| Crystal | Case | Theory | Remark | Desorption energy (E<sub>des</sub>) of the etch product [eV] |
|---|---|---|---|---|
| 5-fold site of α-AlF<sub>3</sub>(01-12) | reaction Al(NH2)3* → Al vacancy + Al(NH2)3(g) at a top Al atom (originally bonded to 5 F), 1.92 nm² cell | ωB97M-V//r2SCAN+rVV10 | not checked against measurements; a state may be metastable | 5.65 |